Calculated properties

We ran r2SCAN on the (102) surface of SmCu2Si2 in I4/mmm and found that its electron work function is 3.54 eV. When Ge2Si in P-42m, tetragonal is calculated with HSE06 with spin-orbit coupling, the minimum direct gap minus fundamental gap from HSE06 with spin-orbit coupling is 0.06 eV and the HSE06 band gap reduction due to spin-orbit coupling is 0.08 eV. We ran r2SCAN on the (0001) surface of Mg2Ti4N3 in R-3m and found that its surface formation energy is 0.87 J/m². When Be4PoSe3 in I-42m, tetragonal is calculated with r2SCAN+rVV10, the shear modulus is 50 GPa and the Young's modulus E is 122 GPa. When the (100) face of V3O in P2_1/m, monoclinic is calculated with r2SCAN, the surface formation energy is 1.77 J/m². When ilmenite-type CaSnO3 (ion: Cu, by: interstitial, directions: 1) is calculated with r2SCAN (on a learned potential's structures, which DFT didn't relax again where its forces were small, with any size correction from that potential's own relaxations), the copper interstitial migration energy along the most favorable pathway is 1.73 eV. We ran r2SCAN+rVV10 on Ca20PbHgSn6As6Se18 in P-3m1 and found that its heat of formation is -1.74 eV atom⁻¹. We ran r2SCAN on KMg3SbTe2 in P63mc and found that its net magnetization is 0.00 Bohr magnetons per atom. When LaRuIrSi2 in P4/nmm, tetragonal is calculated with r2SCAN, the bulk modulus B is 164 GPa. When MgGe28MoTe6Se24 in P1 is calculated with r2SCAN, the bulk modulus B is 24 GPa. Experimentally, AlP (F-43m) has a bulk modulus of 95 GPa. When AlP in P4_2/mnm, tetragonal is calculated with r2SCAN+rVV10, the bulk modulus B is 83 GPa. In the lab, Ta (phase not stated) shows a mean surface energy of 2.5 J/m² (at melting point). When the (211) face of β-Ta in P4_2/mnm, tetragonal is calculated with r2SCAN, the surface formation energy is 2.89 J/m². When Cd6GeTe8 in Imm2 is calculated with r2SCAN+rVV10, the volumetric mass density is 5.73 g/cm^3, the energy above the convex hull of competing phases is 56 meV per atom and the crystal binding energy relative to isolated atoms is 2.50 eV atom⁻¹. We ran r2SCAN on MgNb2CO2 in P-3m1, trigonal and found that its volume is 10.9 Å3/atom. When Sn on the Sb site (Sn_Sb) in YSb4I15 in P-1, triclinic is calculated with the study of a defect (r2SCAN+rVV10, against HSE06's band edges, with one trapped carrier's self-interaction removed), the E_f(defect) at E_F = (E_V + E_C)/2 for the most favorable chemical potentials is 0.04 eV. We ran r2SCAN+rVV10 on ZnGaAlGeP4 in I-4 and found that its volumetric mass density is 3.73 g/cm^3, its energy above the convex hull of competing phases is 11 meV per atom and its crystal binding energy relative to isolated atoms is 3.78 eV atom⁻¹. We ran the study of a molecule's splitting in DFT (r2SCAN, on a path from the gas that only a learned potential relaxed) on the (10-11) face of PaNiAs in P-6m2, hexagonal (remark: on the Ni side of (10−11)) and found that its E_a(H2(g) dissociative adsorption, r2SCAN) is 0 eV. We ran r2SCAN on Hf5Tl2B8 in P-6m2 and found that its volumetric mass density is 12.05 g/cm^3, its energy above the convex hull of competing phases is 22 meV per atom, its crystal binding energy relative to isolated atoms is 6.54 eV atom⁻¹ and its density of states at the Fermi level is 0.20 per eV per atom. We ran the study of a defect (r2SCAN+rVV10, against HSE06's band edges) on interstitial H in K2PdTe2 in Immm and found that its E_f(defect) at E_F = (E_V + E_C)/2 for the most favorable chemical potentials is 1.73 eV. We ran r2SCAN+U on La16Ni7CrO24F16 in P-1, triclinic and found that its volume is 13.5 Å3/atom. We ran r2SCAN+rVV10 on Cs2Au2SnS4 in Fddd, orthorhombic and found that its net magnetization is 0.00 Bohr magnetons per atom. We ran r2SCAN on Hf2NiGe2PS in P4/nmm, tetragonal and found that its bulk modulus B is 145 GPa. When Cs2NH2 in C2, monoclinic is calculated with r2SCAN+rVV10, the net magnetization is 0.00 Bohr magnetons per atom. We ran HSE06 on Li10Mg9Ta4O24 in P1, triclinic and found that its computed lowest direct bandgap is 5.88 eV.